{"compound": "tetragonal Rb₄U₃PuO₁₂", "space_group": "No. 139", "method": "r2SCAN+U", "density-of-states mass of conduction electrons [m₀]": 21, "effective density of states at the conduction band edge at room temperature [cm^-3]": 2.4e+21, "energy offset of the next same-spin conduction band [eV]": 0.03, "density of states effective mass of holes [m₀]": 26, "hole effective density of states (Nv) at room temperature [cm^-3]": 3.4e+21, "VB1–VB2 splitting in the spin channel of the VBM [eV]": 0.03}